Ag6Al (R-3) by EAM (force field) (remark: without LO-TO splitting) -> top optical phonon 223 cm⁻¹
Nb2TaSc3C6 (C2/m) by GGA-PBEsol (remark: without LO-TO splitting) -> top optical phonon 703 cm⁻¹
InCu2Se2S (Cc) by GGA-PBEsol (remark: without LO-TO splitting) -> top optical phonon 317 cm⁻¹
Tl2PtCl4Br2 (I4/mmm) by GGA-PBEsol (remark: without LO-TO splitting) -> top optical phonon 336 cm⁻¹
AlCoTi (P-62m) by PET-OMat-S (machine-learned potential) (remark: without LO-TO splitting) -> top optical phonon 371 cm⁻¹
BiSn2Au6 (C2/c) by GGA-PBEsol (remark: without LO-TO splitting) -> top optical phonon 156 cm⁻¹
Fe7Ni2 (P-3m1) by EAM (force field) (remark: without LO-TO splitting) -> top optical phonon 369 cm⁻¹
HfTi2N2 (Immm) by GGA-PBEsol (remark: without LO-TO splitting) -> top optical phonon 623 cm⁻¹
ZrKF5 (Immm) by GGA-PBEsol (remark: without LO-TO splitting) -> top optical phonon 591 cm⁻¹
Zr4S5SeTe2 (Pm) by rVV10 (remark: without LO-TO splitting) -> top optical phonon 301 cm⁻¹
Pt3S2Se2Te2 (Cm) by GGA-PBEsol (remark: without LO-TO splitting) -> top optical phonon 326 cm⁻¹
ZnAgAu2 (R-3m) by SevenNet-l3i5 (machine-learned potential) (remark: without LO-TO splitting) -> top optical phonon 198 cm⁻¹
GaAuSr4 (P4/mmm) by PET-OMat-S (machine-learned potential) (remark: without LO-TO splitting) -> top optical phonon 113 cm⁻¹
La2Ni2Sn (P4/mbm) by PET-OMat-S (machine-learned potential) (remark: without LO-TO splitting) -> top optical phonon 146 cm⁻¹
Al3Cu7 (C2/m) by EAM (force field) (remark: without LO-TO splitting) -> top optical phonon 334 cm⁻¹
Ru5Cr (Cm) by PET-OMat-S (machine-learned potential) (remark: without LO-TO splitting) -> top optical phonon 266 cm⁻¹
Bi3SbTe6 (P2_1/m) by MACE-MPA-0 (machine-learned potential) (remark: without LO-TO splitting) -> top optical phonon 151 cm⁻¹
AuPd2Zr2 (Cmcm) by EAM (force field) (remark: without LO-TO splitting) -> top optical phonon 187 cm⁻¹
Al2Rh3Mo (P4/mmm) by GGA-PBEsol (remark: without LO-TO splitting) -> top optical phonon 387 cm⁻¹
Ag2AlTe3 (Cc) by GGA-PBEsol (remark: without LO-TO splitting) -> top optical phonon 307 cm⁻¹
CuCo2Hf3 (P4/mmm) by PET-OMat-S (machine-learned potential) (remark: without LO-TO splitting) -> top optical phonon 171 cm⁻¹
SnAgSb (F-43m) by GGA-PBEsol (remark: without LO-TO splitting) -> top optical phonon 112 cm⁻¹
Bi2AgNi (P-3m1) by PET-OMat-S (machine-learned potential) (remark: without LO-TO splitting) -> top optical phonon 173 cm⁻¹
Cr3B2 (P4/mbm) by SevenNet-l3i5 (machine-learned potential) (remark: without LO-TO splitting) -> top optical phonon 716 cm⁻¹